First-principles data

non-crystalline InGaZnO4 formed by cooling at 3 kelvin per picosecond, O atom (bonded to 2 In and 1 Ga; 3.36 Å from the defect) at interstitial H (charge -1; as H on metal; nearest metals In at 1.8 Å, Ga at 1.9 Å, Ga at 2.5 Å, Ga at 2.8 Å and In at 3.8 Å) by HSE06 on r2SCAN geometries (remark: such values missed their lab check; a learned potential made the glass; usually not the lowest form at this charge; includes a lasting rearrangement of the glass) => electric quadrupole coupling constant C_Q of the O-17 nucleus 5.51 MHz